## (10-10) Pt9 Sc5 Si7 surface (P-6, hexagonal)
r2SCAN results
surface energy γ: 1.8 J/m^2

## (001) In1 Pt5 Si1 surface (P4/mmm, tetragonal)
r2SCAN results
surface energy γ: 1.7 J/m^2